DFT results

Formula  Space group  System  Method  Result
In4AlGaN4Sb2  P1  -  DFT (PBEsol)  density of states within about 0.4 eV of the Fermi energy 0.218 states/eV per atom
Re$_3$S$_4$SeTe  Cm  -  TASK  density of states within about 0.4 eV of the Fermi energy 0.335 states/eV per atom
LiCd2Ti6C3  Cm  -  vdW-DF-C09  density of states within about 0.4 eV of the Fermi energy 0.709 states/eV per atom
Ni$_2$ZnCa$_2$  C2/m  -  DFT (PBEsol)  density of states within about 0.4 eV of the Fermi energy 0.552 states/eV per atom
Li2RuGa3  R-3m  -  SOGGA  density of states within about 0.4 eV of the Fermi energy 0.328 states/eV per atom
LiAu  Pmma  -  HSE12  density of states within about 0.4 eV of the Fermi energy 0.183 states/eV per atom; maximum phonon frequency at Γ (simulation cell) 345.1 cm⁻¹
AuGeSb  P3m1  -  r2SCAN meta-GGA  density of states within about 0.4 eV of the Fermi energy 0.440 states/eV per atom; maximum phonon frequency at Γ (simulation cell) 141.3 cm⁻¹
NbTi$_5$N$_6$  P$\bar{3}$m1  -  vdW-DF3-opt1  density of states within about 0.4 eV of the Fermi energy 0.432 states/eV per atom
Mg5ZrPd3Zn3  Imm2  -  DFT (PBEsol)  density of states within about 0.4 eV of the Fermi energy 0.433 states/eV per atom
AgBaO$_2$  Cmmm  -  DFT (PBEsol)  density of states within about 0.4 eV of the Fermi energy 0.222 states/eV per atom; maximum phonon frequency at Γ (simulation cell) 490.4 cm⁻¹
GaFe$_3$Si$_2$  P6/mmm  +1.6% biaxial strain in the (0001) plane  HSE03  density of states within about 0.4 eV of the Fermi energy 0.321 states/eV per atom; largest local magnetic moment (spin contribution) 2.679 Bohr magnetons; strain energy per atom 6.826 meV atom⁻¹; mean in-plane stress σ$_∥$ (positive = tensile) 4.516 GPa
Al$_4$NbTi$_3$  Pm  -  r²SCAN-L  density of states within about 0.4 eV of the Fermi energy 0.649 states/eV per atom; E$_{mix}$ (ref. TiAl and NbAl, both Pnma) -5.999 meV atom⁻¹
In$_2$AlMgSr$_2$  Cm  -  HSE06 hybrid DFT  density of states within about 0.4 eV of the Fermi energy 0.356 states/eV per atom; E$_{mix}$ (ref. Sr$_2$MgIn$_3$ and Sr$_2$MgAl$_3$, both Cm) -3.672 meV atom⁻¹
Y$_4$GaInSb$_6$  Cm  -  r²SCAN+SOC  density of states within about 0.4 eV of the Fermi energy 0.180 states/eV per atom
Al$_4$ZnSi  I4$_1$/amd  -  HSE06 hybrid DFT  density of states within about 0.4 eV of the Fermi energy 0.326 states/eV per atom
Au$_2$PdNiSb$_8$  I4/mmm  -  DFT-LDA  density of states within about 0.4 eV of the Fermi energy 0.419 states/eV per atom